[rev-vdW-DF2] NF₃ adsorbed on Ru(0001)-(2×2)-O with 0.25 ML O in hcp hollows, coverage 0.99 per nm², intact (remark: at best metastable, as a reacted form is lower in r2SCAN+rVV10): shortest bond from adsorbate N to surface Ru = 2.10 Å